Calculated properties

K2NdTbSe4 (P2/m) was studied in r2SCAN+rVV10, where its heat of formation equals -2.04 eV per atom.
Within r2SCAN+U, Ba4YFe3O12 (#2) is found to have a hydrostatic pressure coefficient of the energy gap of -11.4 meV/GPa, a calculated band gap volume deformation potential of 1.23 eV, a calculated direct band gap deformation potential ∂Eg,dir/∂ln V of 2.77 eV, a fractional change in magnetic moment per fractional change in volume of 0.37 and a bulk modulus B of 108 GPa.
Within DFT-r2SCAN, Mn3Ni (Fm-3m) is found to have a heat of formation of -0.12 eV per atom.
Ca4Mn3O3(BO3)3(CO3) (P63) was studied in r2SCAN+U, where its ⟨V_Bader⟩(Ca) equals 12.0 Å3, its ⟨V_Bader⟩(Mn) equals 7.8 Å3, its ⟨V_Bader⟩(B) equals 1.6 Å3, its ⟨V_Bader⟩(C) equals 2.9 Å3 and its ⟨V_Bader⟩(O) equals 13.9 Å3.
Within r2SCAN+U, Ca5Co2Sc2O12 (C2) is found to have an electric field gradient Vzz at Co of 12.9 ×10²¹ V/m², a (Vxx − Vyy)/Vzz at the Co site of 0.94, a magnitude of CQ(Co) of 131 MHz and a highest ν_NQR(Co) of 25.4 MHz.
Within r2SCAN+U, Rb5Pu2F12 (#12) is found to have a transport spin polarisation of 100 %.
Within r2SCAN+rVV10, HgNp2Br6 (#162) is found to have a highest spin moment in any atom-centred sphere of 3.74 μB.
BaCaReN3 (#194) was studied in DFT-r2SCAN, where its heat of formation equals -0.98 eV per atom.
Within DFT-r2SCAN, Zn7Ga2 (P-31m) is found to have an electric field gradient Vzz at Ga of -3.84 ×10²¹ V/m², a (Vxx − Vyy)/Vzz at the Ga site of 0.00, a magnitude of CQ(Ga) of 15.9 MHz and a highest ν_NQR(Ga) of 7.93 MHz.
Within r2SCAN+rVV10, C7H7LiO4 (#14) is found to have a hydrostatic pressure coefficient of the energy gap of -121 meV/GPa, a calculated band gap volume deformation potential of 1.82 eV, a calculated direct band gap deformation potential ∂Eg,dir/∂ln V of 1.84 eV and a bulk modulus B of 15.0 GPa.
Within DFT-r2SCAN, Ag7Ga2 (#162) is found to have an interband imaginary permittivity ε″ at 3 eV of 5.7 and an interband imaginary permittivity ε″ at 5 eV of 3.1.
Within r2SCAN+rVV10, caesium triiodide (#62) is found to have a formation energy relative to the convex hull of 0.0 meV per atom, a cohesive energy per atom of 2.24 eV per atom, a calculated density of 4.59 g cm⁻³ and an E_form (SOC) of -0.946 eV per atom. In experiments on it, the density is 4.47 g/cm³ (orthorhombic, 298 K) and the formation enthalpy is -361 kJ/mol, or -0.935 eV/atom (orthorhombic).
Within DFT-r2SCAN, GdZn2 (#74) is found to have a fractional change in magnetic moment per fractional change in volume of 0.12 and a bulk modulus B of 65.2 GPa.
lanthanum dioxide carbonate (#40) was studied in DFT-r2SCAN, where its calculated band gap Eg equals 4.37 eV.
Zr5Mo (P4/mmm) was studied in DFT-r2SCAN, where its ⟨V_Bader⟩(Zr) equals 21.4 Å3 and its ⟨V_Bader⟩(Mo) equals 23.6 Å3.
Ti3Pd7 (#12) was studied in DFT-r2SCAN, where its DOS at the Fermi level equals 0.56 per eV per atom.
TeOF2 (#4) was studied in r2SCAN+rVV10, where its number of electrons in occupied 2p states per F atom equals 5.6 and its VBM-referenced center of mass of the occupied F 2p partial DOS equals -2.81 eV.
Ni5PdSe8 (#216) was studied in DFT-r2SCAN, where its volume equals 18.2 A^3/atom.
Sr4CoHfO8 (Cmmm) was studied in r2SCAN+U, where its volume equals 13.7 A^3/atom.
Within DFT-r2SCAN, ordered Ba0.5Sr0.5Rh2Sn (#187) is found to have a density of states at the Fermi energy including spin-orbit interaction of 0.62 per eV per atom.
Sc5AgIn4 (#123) was studied in DFT-r2SCAN, where its volume equals 21.9 A^3/atom.
Within DFT-r2SCAN, YZnAsO (#166) is found to have a m* of holes parallel to the (001) plane of 0.30 m_0 and a mh* along c of 3.2 m_0.
Within r2SCAN+U+rVV10, K2PbCoCl6 (#2) is found to have a total magnetic moment per atom of 0.00 μ_B/atom.
Within DFT-HSE06, LiTl2TaS4 (#5) is found to have a calculated band gap Eg of 2.53 eV.
Sr3AgAu2 (#65) was studied in DFT-r2SCAN, where its σ_abs/V for a small spherical nanoparticle in water at λ = 400–700 nm equals 35 μm²/μm³ and its σ_abs/V for a small spherical nanoparticle in water at λ = 700–1350 nm equals 13 μm²/μm³.
SrInN (P4/nmm) was studied in DFT-r2SCAN, where its C11 equals 106 GPa, its C12 equals 36.3 GPa, its C13 equals 35.6 GPa, its C33 equals 162 GPa, its C44 equals 43.5 GPa and its C66 equals 35.3 GPa.
Within DFT-r2SCAN, Th2NbB6C3 (#191) is found to have a calculated band-gap energy (incl. SOC) of 0.00 eV.
Within DFT-r2SCAN, Y6P3Se2S (#12) is found to have a DOS at the Fermi level of 0.33 per eV per atom.
LiCaTa2O6F (Imma) was studied in DFT-r2SCAN, where its mean Bader effective charge QB of Li equals 0.95 e, its mean Bader effective charge QB of Ca equals 1.68 e, its mean Bader effective charge QB of Ta equals 3.08 e, its mean Bader effective charge QB of O equals -1.32 e and its mean Bader effective charge QB of F equals -0.88 e.
Within DFT-r2SCAN, La2Au2As3 (C2/m) is found to have a number of electrons in occupied 5d states per La atom of 2.0, a number of electrons in occupied 4f states per La atom of 0.2, a mean energy of the filled lanthanum 4f states measured from the Fermi level of -2.06 eV, a number of electrons in occupied 5d states per Au atom of 9.6, a mean energy of the filled gold 5d states measured from the Fermi level of -4.83 eV and a number of electrons in occupied 4s states per As atom of 1.6.
CuZn6Ga (P4/mmm) was studied in DFT-r2SCAN, where its CIE L* equals 94, its CIE a* equals 2, its CIE b* equals 8 and its C* value in CIELAB color space equals 9.
Within DFT-HSE06, Sr2SmCu2GaO7 (#46) (remark: 4f moments left out) is found to have a max. abs. magnetic moment per Cu atom (within atomic spheres) of 0.68 μB.